Calculated properties

Formula & Method & Remark & Thermodynamic threshold energy at 0 K [eV] \\
\hline
gas-phase ion-pair formation e⁻ + GeMe(OMe) → Ge(OMe)⁺ + CH3⁻ + e⁻ & CCSD(T)//ωB97X-D3(BJ) & not checked against measurements & 9.21 \\